tetragonal Cu5SnSi (P4/mmm), -3% uniaxial strain along [110] / PBEsol+D3 / density of states within about 0.2 eV of the Fermi level 0.286 states/eV per atom
CrB-type ScSi, at 2 GPa / SCAN / density of states within about 0.2 eV of the Fermi level 0.479 states/eV per atom / mean Fermi velocity 4.662 10⁵ m/s
orthorhombic Ba3C (Cmme) / r2SCAN+SOC / density of states within about 0.2 eV of the Fermi level 1.371 states/eV per atom
monoclinic La4GeAsTe2 (P2/m) / DFT (PBEsol) / density of states within about 0.2 eV of the Fermi level 0.336 states/eV per atom / shear modulus (Hill average) 34.74 GPa / Young's modulus (Hill average) 87.97 GPa / Poisson's ratio (Hill average) 0.266 / longitudinal speed of sound in a polycrystal 4.117 km/s / transverse speed of sound in a polycrystal 2.324 km/s
tetragonal Ba2TaGeO6 (P4/mmm), on the lattice of Ba2TaSnO6 / MS-PBEl / density of states within about 0.2 eV of the Fermi level 0.080 states/eV per atom
orthorhombic InAsSTe2 (Imm2), on the lattice of InSbSTe2 / HSE06 hybrid DFT (remark: doubtful) / density of states within about 0.2 eV of the Fermi level 0.351 states/eV per atom
hexagonal TiSe2 (P63mc) / MS1 / density of states within about 0.2 eV of the Fermi level 0.233 states/eV per atom
IrB (Cmcm), +1.5% biaxial strain in the (010) plane / rev-vdW-DF2 / density of states within about 0.2 eV of the Fermi level 0.111 states/eV per atom